Calculated properties

- β-Si3N4(0001) with 6.0 OH and 6.0 NH per nm², reaction Ru(chd)(CO)3 → Ru(chd)(CO)2* + CO (Ru(chd)(CO)3 = tricarbonyl(1,3-cyclohexadiene)ruthenium), 1.50 nm² cell, gas at 10 Pa: transition-state theory on optB88-vdW//r2SCAN+rVV10 (remark: r2SCAN+rVV10 missed its lab check on sticking probabilities; the slab has a lower form) Arrhenius activation energy for reaction from the adsorbed state (250 °C) 1.44 eV, lg(k/s⁻¹) for the reaction starting from the adsorbed state, 250 °C -0.6, log10 of the backward rate constant (s⁻¹) at 250 °C 10.8, decadic logarithm of the reaction probability per incident molecule at 250 °C -12.3
- amorphous SiO2 with 4.1 OH per nm², reaction O-H* + CoCp2 → O-Co(C5H5)* + CpH (CoCp2 = bis(cyclopentadienyl)cobalt) at a full inhibitor layer of acetic acid (bound by AcOH + OH* → C2H3O2* + H2O; 3.4 per nm²), less one molecule per cell,, 1.45 nm² cell, gas at 10 Pa: transition-state theory on rev-vdW-DF2//r2SCAN+rVV10 (remark: not checked against measurements; one patch of a glass that a learned potential made; the slab has a lower form; with estimated vibrations) Arrhenius activation energy for reaction from the adsorbed state (250 °C) 1.54 eV, lg(k/s⁻¹) for the reaction starting from the adsorbed state, 250 °C -3.6, log10 of the backward rate constant (s⁻¹) at 250 °C 5.0, decadic logarithm of the reaction probability per incident molecule at 250 °C -15.4
- (0001) surface of wurtzite CoO bearing 5.7 bridging OH groups per square nanometre, representing cobalt native oxide, reaction O-H* + HfCp(OMe)3 → O-Hf(C5H5)(OMe)2* + MeOH (HfCp(OMe)3 = (cyclopentadienyl)trimethoxohafnium), in-plane cell area 1.40 nm², pressure of the gas 10 Pa: transition-state theory on rev-vdW-DF2//r2SCAN+rVV10 (remark: this method missed its lab check on sticking probabilities; includes a rearrangement of the surface; this method nearly closes the oxide's gap) Arrhenius activation energy for reaction from the adsorbed state (250 °C) 0.40 eV, lg(k/s⁻¹) for the reaction starting from the adsorbed state, 250 °C 10.5
- bare Mo(110) surface, reaction Hf(NMe2)4 → Hf(NMe2)3* + NMe2* (Hf(NMe2)4 = tetrakis(dimethylamido)hafnium) at a full inhibitor layer of acetic acid (bound by AcOH → C2H3O* + O* + ½ H2; 3.9 per nm²), in-plane cell area 1.54 nm², pressure of the gas 10 Pa: transition-state theory on optB88-vdW//r2SCAN+rVV10 (remark: not checked against measurements; an unconfirmed saddle; with estimated vibrations) Arrhenius activation energy for reaction from the adsorbed state (250 °C) 0.69 eV, lg(k/s⁻¹) for the reaction starting from the adsorbed state, 250 °C 2.4, log10 of the backward rate constant (s⁻¹) at 250 °C -0.4, log10 of the one-way (forward) rate per site in s⁻¹ at 250 °C, with no reverse reaction -3.3
- Cu native-oxide surrogate, Cu₂O(100) with 5.6 bridging OH per square nanometer, reaction O-H* + Hf(NMe2)4 → O-Hf(NMe2)3* + HNMe2 (Hf(NMe2)4 = tetrakis(dimethylamido)hafnium) at a full inhibitor layer of bis(dimethylamino)dimethylsilane (bound by SiMe2(NMe2)2 + H* → SiC4H12N* + C2H7N; 1.4 per nm²), in-plane cell area 1.43 nm², pressure of the gas 10 Pa: transition-state theory on optB88-vdW//r2SCAN+rVV10 (remark: not checked against measurements; an unconfirmed saddle; with estimated vibrations) Arrhenius activation energy for reaction from the adsorbed state (250 °C) 0.63 eV, lg(k/s⁻¹) for the reaction starting from the adsorbed state, 250 °C 3.8, log10 of the backward rate constant (s⁻¹) at 250 °C 2.7, decadic logarithm of the reaction probability per incident molecule at 250 °C -5.5
- bare Co(0001) surface, reaction MoOCl4 → MoOCl3* + Cl*, in-plane cell area 0.84 nm², pressure of the gas 10 Pa: transition-state theory on optB88-vdW//r2SCAN+rVV10 (remark: r2SCAN+rVV10 missed its lab check on sticking probabilities; a lower path may exist; its electronic state is in doubt; the adsorbed molecule has a nearly broken bond; with estimated vibrations) Arrhenius activation energy for reaction from the adsorbed state (250 °C) 0.21 eV, lg(k/s⁻¹) for the reaction starting from the adsorbed state, 250 °C 10.4, log10 of the one-way (forward) rate per site in s⁻¹ at 250 °C, with no reverse reaction 4.2
- clean TiN(100), reaction Ru(PhEt)(Et-chd) → Ru(PhEt)* + Et-chd* (Ru(PhEt)(Et-chd) = (1-ethyl-1,4-cyclohexadiene)(ethylbenzene)ruthenium) at a full inhibitor layer of trimethoxy(propyl)silane (bound by Si(nPr)(OMe)3 → SiC5H13O2* + CH3O*; 1.7 per nm²), less one molecule per cell,, in-plane cell area 1.78 nm², pressure of the gas 10 Pa: transition-state theory on optB88-vdW//r2SCAN+rVV10 (remark: not checked against measurements; from a constrained structure, not a true saddle; the top may be a constrained point on the way into the layer; with estimated vibrations) Arrhenius activation energy for reaction from the adsorbed state (250 °C) 1.24 eV, lg(k/s⁻¹) for the reaction starting from the adsorbed state, 250 °C 3.7, log10 of the backward rate constant (s⁻¹) at 250 °C -6.4, decadic logarithm of the reaction probability per incident molecule at 250 °C -3.5
- amorphous HfO₂ with 6.7 OH/nm², reaction O-H* + HfCp(NMe2)3 → O-Hf(C5H5)(NMe2)2* + HNMe2 (HfCp(NMe2)3 = (cyclopentadienyl)tris(dimethylamido)hafnium) at a full inhibitor layer of 2,2,6,6-tetramethyl-3,5-heptanedione (enol) (bound by Hthd + OH* → C11H19O2* + H2O; 1.7 per nm²), less one molecule per cell,, in-plane cell area 1.19 nm², pressure of the gas 10 Pa: transition-state theory on optB88-vdW//r2SCAN+rVV10 (remark: not checked against measurements; one patch of a glass that a learned potential made; with estimated vibrations) Arrhenius activation energy for reaction from the adsorbed state (250 °C) 0.28 eV, lg(k/s⁻¹) for the reaction starting from the adsorbed state, 250 °C 8.3, log10 of the backward rate constant (s⁻¹) at 250 °C 10.3, decadic logarithm of the reaction probability per incident molecule at 250 °C 0.0
- bare W(110), reaction MoO2Cl2 → MoOCl2* + O* at a full inhibitor layer of pyridine (bound by pyridine → C5H4N* + ½ H2; 4.7 per nm²), 1.48 nm² cell, gas at 10 Pa: transition-state theory on optB88-vdW//r2SCAN+rVV10 (remark: not checked against measurements; from a constrained structure, not a true saddle; the adsorbed precursor is ionized, so this holds only at about one per cell; the inhibitors move aside, over an unknown barrier; the rate leaves out the wait in a deeper state, so may be far too fast; the top may be a constrained point on the way into the layer; with estimated vibrations) Arrhenius activation energy for reaction from the adsorbed state (400 °C) 0.75 eV, lg(k/s⁻¹) for the reaction starting from the adsorbed state, 400 °C 6.4, log10 of the one-way (forward) rate per site in s⁻¹ at 400 °C, with no reverse reaction 0.8
- amorphous Al₂O₃ with 7.2 OH/nm², reaction O-H* + GeH4 → O-GeH3* + H2, in-plane cell area 1.11 nm², pressure of the gas 10 Pa: transition-state theory on rev-vdW-DF2//r2SCAN+rVV10 (remark: this method missed its lab check on sticking probabilities; a higher saddle may lie on the way; a lower path may exist; includes a surface proton's move; one patch of a glass that a learned potential made; other bonds change too; the slab has a lower form) Arrhenius activation energy for reaction from the adsorbed state (250 °C) 1.52 eV, lg(k/s⁻¹) for the reaction starting from the adsorbed state, 250 °C -3.8
- a-WO₃ surface (4.1 OH nm⁻²) representing the native oxide of tungsten, reaction O-H* + Ru(acac)3 → O-Ru(acac)2* + Hacac (Ru(acac)3 = tris(acetylacetonato)ruthenium), in-plane cell area 1.46 nm², pressure of the gas 10 Pa: transition-state theory on optB88-vdW//r2SCAN+rVV10 (remark: r2SCAN+rVV10 missed its lab check on sticking probabilities; a higher saddle may lie on the way; an unconfirmed saddle; one patch of a glass that a learned potential made) Arrhenius activation energy for reaction from the adsorbed state (250 °C) 0.83 eV, lg(k/s⁻¹) for the reaction starting from the adsorbed state, 250 °C 4.2, decadic logarithm of the reaction probability per incident molecule at 250 °C -0.1
- bare (001) face of TiSi₂ in the C54 structure (Strukturbericht notation), reaction MoCl5 → MoCl3* + Cl* + Cl* (in which further bonds part too), in-plane cell area 1.57 nm², pressure of the gas 10 Pa: transition-state theory on optB88-vdW//r2SCAN+rVV10 (remark: r2SCAN+rVV10 missed its lab check on sticking probabilities; other bonds change too; the slab has a lower form) Arrhenius activation energy for reaction from the adsorbed state (250 °C) 0.20 eV, lg(k/s⁻¹) for the reaction starting from the adsorbed state, 250 °C 10.7, log10 of the backward rate constant (s⁻¹) at 250 °C 5.2, decadic logarithm of the reaction probability per incident molecule at 250 °C 0.0